formula  symmetry  system  theory  remark  result
Ni2GeSi  P21  (100) surface, 9.2 Å film  r2SCAN  -  electronic DOS in a window of about ±0.2 eV centered on the Fermi energy 0.344 states/eV per atom
MnFeSe2  P-4m2  nanosheet, 2-layer stack  PBE  -  electronic DOS in a window of about ±0.2 eV centered on the Fermi energy 0.881 states/eV per atom; spin polarization near EF 9.54 %; maximum atom-resolved spin moment 1.843 μ_B
YVS6  Pm  nanosheet, 1 monolayer  rVV10  -  electronic DOS in a window of about ±0.2 eV centered on the Fermi energy 0.301 states/eV per atom
cubic lanthanum dihydride  -  -  PBE  -  electronic DOS in a window of about ±0.2 eV centered on the Fermi energy 0.319 states/eV per atom; average band velocity magnitude at EF 5.065 10⁵ m/s
ZrSeTe  P3m1  sheet, 4 layers  optB88-vdW  -  electronic DOS in a window of about ±0.2 eV centered on the Fermi energy 0.242 states/eV per atom
Au  Im-3m  -  PW91  doubtful  electronic DOS in a window of about ±0.2 eV centered on the Fermi energy 0.279 states/eV per atom
rutile vanadium dioxide(100)  P42/mnm  4.5 Å thick  r2SCAN  -  electronic DOS in a window of about ±0.2 eV centered on the Fermi energy 0.929 states/eV per atom
HfSeTe  P3m1  nanosheet, 1 monolayer  MS2  -  electronic DOS in a window of about ±0.2 eV centered on the Fermi energy 0.206 states/eV per atom
B20 nickel monosilicide  P213  -  LDA  -  electronic DOS in a window of about ±0.2 eV centered on the Fermi energy 0.327 states/eV per atom
θ-TaN  P-6m2  (11-20) surface, 5.9 Å film  PBE  -  electronic DOS in a window of about ±0.2 eV centered on the Fermi energy 0.576 states/eV per atom
Ti2PBr(11-20)  P-6m2  6.7 Å thick  vdW-DF2  -  electronic DOS in a window of about ±0.2 eV centered on the Fermi energy 1.006 states/eV per atom
MnZn(110)  Pm-3m  4.2 Å thick  LDA  -  electronic DOS in a window of about ±0.2 eV centered on the Fermi energy 1.477 states/eV per atom; spin polarization near EF -68.63 %; maximum atom-resolved spin moment 3.002 μ_B
eta-AuSn4  Ccce  (001) surface, 9.8 Å film  PBEsol  doubtful  electronic DOS in a window of about ±0.2 eV centered on the Fermi energy 0.467 states/eV per atom
AgCoAl  I4mm  -  PBE  -  electronic DOS in a window of about ±0.2 eV centered on the Fermi energy 0.475 states/eV per atom; average band velocity magnitude at EF 4.312 10⁵ m/s
NbNiSi(110)  F-43m  6.0 Å thick  WC  -  electronic DOS in a window of about ±0.2 eV centered on the Fermi energy 0.564 states/eV per atom
TaVN2  P-6m2  (11-20) surface, 4.3 Å film  PBEsol  -  electronic DOS in a window of about ±0.2 eV centered on the Fermi energy 0.971 states/eV per atom
bct Sn  I4/mmm  (110) surface, 5.0 Å film  PBE  -  electronic DOS in a window of about ±0.2 eV centered on the Fermi energy 0.426 states/eV per atom
HfTi3N2  Amm2  (010) surface, 3.5 Å film  PBEsol  -  electronic DOS in a window of about ±0.2 eV centered on the Fermi energy 0.810 states/eV per atom
ordered Sn0.5Ge0.5  F-43m  -  PBE  doubtful  electronic DOS in a window of about ±0.2 eV centered on the Fermi energy 0.038 states/eV per atom
SrCu2Ga(11-20)  R-3m  4.2 Å thick  r2SCAN  -  electronic DOS in a window of about ±0.2 eV centered on the Fermi energy 0.827 states/eV per atom
rutile-type palladium(II) fluoride  -  -  PBE  -  electronic DOS in a window of about ±0.2 eV centered on the Fermi energy 0.812 states/eV per atom
OsRhAl2(110)  Fm-3m  12.7 Å thick  PBEsol  -  electronic DOS in a window of about ±0.2 eV centered on the Fermi energy 0.546 states/eV per atom
titanium monosilicide (TiSi)  -  slab model of the (010) surface, thickness t ≈ 9 Å  r2SCAN  -  electronic DOS in a window of about ±0.2 eV centered on the Fermi energy 0.505 states/eV per atom
ordered In0.25Al0.75  -  slab model of the (0001) surface, ca. 8 Å thick, outermost indium exchanged for cadmium  MS2  doubtful  electronic DOS in a window of about ±0.2 eV centered on the Fermi energy 0.553 states/eV per atom